Simulation summary

According to PET-OMAD-S (machine-learned potential), germanium replacing aluminum (4-fold site) in orthorhombic La$_2$Ag$_4$ZnAl$_3$ (C222, no. 21) (1 of 9 replaced) has a substitution energy of -0.44 eV.

At the rev-vdW-DF2 level, orthorhombic Lu$_2$ZrO$_5$ (001) (Cmcm, no. 63) (film thickness 10.7 Å) (remark: doubtful: it includes the strain energy of another functional's geometry) shows a surface energy of 1.52 J/m2.

At the PET-OMat-S (machine-learned potential) level, a neutral Mn-on-Au antisite in Mn2AuS4 (Fd-3m) (28-atom cell, from the pure elements) shows a formation energy of -0.87 eV.

At the DFT-r2SCAN level, a neutral nitrogen interstitial defect in rhombohedral RuPdSi$_4$ (R$\bar{3}$m, no. 166) (supercell size: 24 atoms) shows a density of states within about 0.4 eV of the Fermi level of 0.265 states/eV per atom.

At the rVV10 level, a neutral N vacancy (site 8 of 8) in Sc4InGa3N8 (P3m1) (48-atom cell, from the pure elements) (remark: doubtful: it includes the strain energy of another functional's geometry) shows a formation energy of 3.14 eV.

At the rev-vdW-DF2 level, monoclinic Ta$_3$WSeTe$_7$ (Cm, no. 8) shows a volume of 26.0 Å³/atom.

According to DFT-r2SCAN, orthorhombic Sc$_2$CrSbO$_8$ (Cmmm, no. 65) has a largest spin moment on one atom of 1.059 μB.

According to revPBE0, a neutral Cu vacancy (VCu) in rhombohedral CuK2RbCs2Sb2 (R-3m) (32 atoms/cell) has a net spin moment of the cell of 1 μB and a largest spin moment on one atom of 0.268 μB.

At the DFT-r2SCAN level, monoclinic TiWO$_5$ (Cm, no. 8) shows a volume of 13.2 Å³/atom.

At the HSE03 level, the (100) surface of Mn3B4 (Immm) (7.3 Å film) shows a net magnetic moment of 1.25 μB/atom.

According to PBE0-1/3, selenium replacing iodine (site 1 of 2) in triclinic S$_4$O$_{15}$I$_2$ (P1, no. 1) (25% Se-doped) (remark: doubtful) has a calculated widest gap near the Fermi level of 3.628 eV.

According to DFT-PBEsol, rhombohedral Al$_4$HfZr$_2$C$_6$ (R$\bar{3}$m, no. 166) (remark: doubtful) has a density of states within about 0.4 eV of the Fermi level of 0.143 states/eV per atom.

At the DFT-HSE06 level, the (100) surface of HfZrN2O (I4mm) (6.0 Å film) shows a mean distance to the nearest neighbour of 2.011 Å, a distance between the film's outermost nuclei of 4.073 Å and a shortest distance between two atoms of 1.948 Å.

At the DFT-r2SCAN level, tungsten replacing silicon in Mn5Si3-type Y$_5$Si$_3$ (1 of 12 replaced) shows a substitution energy of 4.13 eV.

At the LDA+U level, CsRbVF2Br4 (I-4m2) (remark: doubtful: it includes the strain energy of another functional's geometry) shows an energy of mixing from Rb2VF2Br4 and Cs2VF2Br4 in the I4/mmm structure of 4.231 meV/atom.

According to DFT-r2SCAN, rhombohedral CoRhF$_6$ (11$\bar{2}$0) (R$\bar{3}$, no. 148) (film thickness 12.4 Å) has a net magnetic moment of 0.50 μB/atom.

According to DFT-r2SCAN, orthorhombic Pt$_6$Ni$_5$P (001) (Immm, no. 71) (film thickness 17.2 Å) has a surface energy of 2.03 J/m2.

At the DFT-HSE06 level, Br substituting for Te (next to 3 Mo) in WMo3S2Te6 (Imm2) (1 in 12) shows a calculated widest gap near the Fermi level of 0.466 eV and a calculated gap between filled and empty levels of 0.000 eV.

According to DFT-r2SCAN, tetragonal VW$_2$Ge$_3$Si$_3$ (I4mm, no. 107) has a lattice constant a of 3.242 Å, a lattice constant c of 23.96 Å, a density of 9.508 g/cm³, a mean distance to the nearest neighbour of 2.591 Å and a shortest distance between two atoms of 2.516 Å.

At the DFT-PBEsol level, rhombohedral Ce$_2$SeF$_4$ (10$\bar{1}$1) (R$\bar{3}$m, no. 166) (film thickness 7.0 Å) shows a largest spin moment on one atom of 0.933 μB.

At the r2SCAN+rVV10+SOC level, cubic AuCuSi (110) (F$\bar{4}$3m, no. 216) (film thickness 10.1 Å) shows a work function of 4.77 eV.

According to MS-PBEl, silver replacing rhodium in tetragonal MgRh$_2$NiC (P4/mmm, no. 123) (1 of 12 replaced) (remark: doubtful: it includes the strain energy of another functional's geometry) has a substitution energy of 1.79 eV.

At the HISS level, tetragonal TiWRh$_3$Co$_3$ (P$\bar{4}$m2, no. 115) shows a density of states within about 0.4 eV of the Fermi level of 0.319 states/eV per atom.

At the TM level, monoclinic GaAl$_4$InP$_3$Sb$_3$ (Pm, no. 6) (remark: doubtful: the cell isn't fully relaxed) shows a calculated band gap of 0.36 eV.